DFT results

* a (110) superlattice of perovskite SrTiO3 and SrZrO3, 1 and 3 cation planes in turn, stress-free, space group P21: r²SCAN+rVV10 (remark: not checked against measurements) O-projected weight of the valence band edge 0.96, normalised weight w_Ti at the conduction band edge 0.68, normalised weight w_Zr at the conduction band edge 0.22, normalised weight w_O at the conduction band edge 0.05
* SrTiO3 in the perovskite structure with 4 Na and 4 Ta substituting for Sr and Ti, respectively, per 8 f.u., SG P1, 1 SQS cell, unstressed: r²SCAN+rVV10 (remark: not checked against measurements) O-projected weight of the valence band edge 0.97, normalised weight w_Ti at the conduction band edge 0.55, normalised weight w_Ta at the conduction band edge 0.39